DFT results

Ti2CoS3 [P6322] / WC (remark: not the ground state) / near-Fermi-level density of states (DOS, window half-width ≈ 0.4 eV) 1.006 states/eV per atom / spin polarization near E_F -10.31 % / maximum spin magnetic moment on a single atom 1.620 μ_B
Ta2RuRh [Fm-3m] / PET-OMat-S (machine-learned potential) / lowest optical phonon frequency at Γ (imaginary shown as negative) -69.16 1/cm